Calculated properties

| Formula | Symmetry | System | experiment | Theory | Remark | me* [m_0] |
|---|---|---|---|---|---|---|
| rhombohedral AlBN2 | R3m | - | - | DFT (PBEsol) | - | 0.42 |
| willemite-II Si3N4 | I-43d | under +2.25% shear between [001] and [110] | Si3N4 (amorphous): electron mass = 0.5 m_e (film, approximate value) | GFN1-xTB (tight binding) | doubtful | 0.77 |
| rhombohedral Mg6WSeO12 | R-3 | - | - | DFT (r2SCAN) | - | 0.83 |
| monoclinic ordered Si0.5Ge2.5N4 | Pm | +1.5% isotropic strain within the (001) plane | - | DFT (PBEsol) | - | 0.28 |
| tetragonal LuTaO4 | P-4m2 | - | - | AM05 | doubtful | 0.65 |
| Zr3N4 | Fd-3m | - | - | DFT (PBE) | - | 0.26 |
| GaAlBN3 | P3m1 | - | - | DFT (LDA) | - | 0.40 |
| monoclinic ordered Ga0.8Al0.2P | Cm | +1% isotropic strain within the (001) plane | - | DFT (PBEsol) | doubtful | 0.27 |
| monoclinic Lu4Ag2LiCuS8 | Cm | -0.75% isotropic strain within the (001) plane | - | DFT (PBEsol) | doubtful | 0.91 |
| orthorhombic ordered W0.25Mo0.75S2 | Pmm2 | +2.4% isotropic strain within the (001) plane | - | GFN1-xTB (tight binding) | doubtful: it relaxed to a cell whose proportions differ from the given one's by over 8% | 0.82 |
| tetragonal ordered Hf0.25Zr0.75O2 | I-42m | -0.75% isotropic strain within the (110) plane | - | DFT (PBEsol) | - | 0.77 |
| monoclinic ordered Sn0.75Si0.25O2 | P2/m | at a pressure of 20 GPa | - | GLLB-SC | - | 0.33 |
| Al5C3N | P63/mmc | -2% uniaxial strain along [0001] | - | PBE+D3 | - | 0.34 |
| trigonal LaLuAl2O6 | P-3m1 | - | - | DFT (PBE) | - | 0.38 |
| tetragonal TaO2F | P4_2/mmc | at a pressure of 1.5 GPa | - | DFT (PBE) | doubtful | 0.56 |
| AlAs | Pa-3 | - | AlAs (zinc blende, F-43m): electron mass = 0.71 m_e (density-of-states) | DFT (PBEsol) | - | 0.04 |
| monoclinic Cu2SnO3 | Cc | - | - | DFT (PBE) | doubtful: the gap is so narrow that the bands may be inverted | 1.75 |
| WMoS2Se2 | P-6m2 | +1.5% uniaxial strain along [1-100] | - | PBE+D3(BJ) | doubtful | 0.43 |
| monoclinic InGa7P5As3 | Cm | - | - | DFT (PBE) | - | 0.05 |
| lonsdaleite (C) | P63/mmc | - | C (diamond, Fd-3m): electron mass = 0.386 m_e (single crystal, conductivity, time-resolved cyclotron resonance) | DFT (PBEsol) | - | 0.37 |
| orthorhombic Sr2HfTiO6 | Amm2 | -2.4% biaxial strain parallel to (001), zero out-of-plane strain | - | DFT (PBE) | doubtful | 1.48 |
| hexagonal SiC | P-6m2 | - | SiC (alpha, wurtzite, P63mc): electron mass = 0.6 m_e (300 K) | rev-vdW-DF2 | - | 0.38 |
| B4PN3 | P-43m | - | - | AM05 | - | 0.34 |
| rhombohedral Mg2SnGeO6 | R3 | - | - | DFT (PBEsol) | - | 0.32 |
| YAlBN3 | P3m1 | - | - | DFT (PBE) | - | 0.28 |
| orthorhombic SnSrHf2O6 | Pmm2 | - | - | DFT (PBEsol) | - | 1.31 |
| rhombohedral KGeI3 | R3m | - | - | DFT (PBEsol) | - | 0.16 |
| ilmenite NaBiO3 | - | under +1.8% shear between [11-20] and [1-100] | - | PBE+D3 | - | 0.35 |
| monoclinic Cs2Pb2Cl3Br3 | Cm | -0.8% isotropic strain within the (100) plane | - | DFT (PBEsol) | - | 0.33 |
| tetragonal ordered KI0.5Br0.5 | P4/mmm | - | - | DFT (PBE) | - | 0.33 |
| O3-NaCoO2 | R-3m | at 20 GPa | - | LDA (VWN) | doubtful | 1.11 |
| PbGeSi2O8 | C2/m | - | - | DFT (r2SCAN) | - | 0.30 |